DFT results

Calculations on a (10-10) film of HfNbCSn (about 8 Å thick, with Ge for the outermost Sn) with DFT (LDA) yield a work function of 4.01 eV. Calculations on a 2D form of Sn2PtS6 in C2/m, no. 12 (2-layer-thick film) with r²SCAN+D3(BJ)-ATM yield a valence band maximum below the vacuum level of 6.61 eV. With SCAN+rVV10, we obtain for the (010) surface of Ba2SeTe in Pmmn (6.8 Å film) an EA of 2.18 eV. With PET-OMat-S (machine-learned potential), we obtain for substitutional Fe on the Co site in NbIr2Co in P4/mmm, no. 123 (1 in every 8 substituted) a substitution energy of 0.14 eV.